Calculated properties

| Crystal | Symmetry | Method | Result |
|---|---|---|---|
| Cd3 Mg1 Te4 | No. 38 | r2SCAN+rVV10 | electron effective mass along the a axis 0.12 m_0; electron mass parallel to the c-axis 0.13 m_0; electron effective mass along b 0.13 m_0 |
| As2 Li1 Rb1 Si1 | No. 12 | r2SCAN+rVV10 | electron effective mass along b 0.090 m_0; electron effective mass at 11° from the c axis 0.45 m_0; electron effective mass at 11° from the normal to the bc plane 0.94 m_0 |
| Am1 Ge1 Rb1 S4 | No. 4 | r2SCAN+rVV10 | electron effective mass at 10° from [101] 10 m_0; electron effective mass along b 12 m_0; electron effective mass at 7° from [10−1] 17 m_0 |
| Al1 Au1 Te2 | No. 1 | r2SCAN+rVV10 | electron effective mass at 4° from [011] 0.36 m_0; electron effective mass at 23° from [11−1] 0.65 m_0; electron effective mass at 8° from [1−11] 0.98 m_0 |
| Br3 Fr1 Zn1 | No. 12 | r2SCAN+rVV10 | m_e* (23° from c*) 0.38 m_0; effective electron mass m*_e (⊥ to that direction) 0.33 m_0 |
| B4 Dy4 F2 O11 | No. 15 | r²SCAN | electron effective mass at 3° from the normal to the bc plane 1.6 m_0; electron effective mass along b 2.2 m_0; electron effective mass at 3° from the c axis 9.7 m_0 |
| Ag1 F8 Na2 Zr1 | No. 65 | r²SCAN | electron effective mass along the a axis 34 m_0 |
| ZnHPO4·H2O | No. 2 | r2SCAN+rVV10 | electron effective mass at 19° from [110] 0.46 m_0; effective electron mass m*_e (⊥ to that direction) 0.48 m_0 |
| Br1 Cl2 Dy1 N1 Sm1 | No. 12 | r2SCAN+rVV10 | electron effective mass along b 1.1 m_0; electron effective mass m_e* at 11° from a 1.5 m_0; m_e* (11° from c*) 4.5 m_0 |
| F6 H1 Ru1 | No. 2 | r2SCAN+rVV10 | electron effective mass at 10° from [101] 42 m_0 |
| Sr3SnBr4F4 | P4mm | r²SCAN | effective mass of conduction electrons within the a–b plane 0.58 m_0; electron mass parallel to the c-axis 4.2 m_0 |
| F5 Pb1 W1 | No. 15 | r2SCAN+U | electron effective mass along b 0.55 m_0; electron effective mass at 3° from the c axis 0.64 m_0; electron effective mass at 3° from the normal to the bc plane 1.3 m_0 |